First-principles data

At the HSE level, a palladium substitutional on zirconium in monoclinic zirconium(IV) oxide in No. 14 shows a shortest Pd–O bond length, q = 0 of 1.94 Å, a Pd off-site displacement, q = 0 of 0.30 Å, a shortest Pd–O bond length, q = -1 of 1.96 Å, a Pd off-site displacement, q = -1 of 0.30 Å, a shortest Pd–O bond length, q = -2 of 1.96 Å and a Pd off-site displacement, q = -2 of 0.80 Å.